First-principles data

polar Pca2_1 Hf0.5Zr0.5O2(001) slab between the (110) faces of two molybdenum electrodes shorted together, 8 cation planes thick, ordered alloy, bcc Mo strained to fit the film, abrupt single-domain model, polarization counted from cubic fluorite, with Zr in place of all the outermost cations at its top interface, polarized away from the top interface, planes counted from the interface that the polarization points away from by r2SCAN+rVV10 (remark: not checked against measurements) -> mean cation Bader charge q_Bader in cation plane 1 2.46 e, mean cation Bader charge q_Bader in cation plane 2 2.67 e, mean cation Bader charge q_Bader in cation plane 3 2.67 e, mean cation Bader charge q_Bader in cation plane 4 2.67 e, mean cation Bader charge q_Bader in cation plane 5 2.67 e, mean cation Bader charge q_Bader in cation plane 6 2.67 e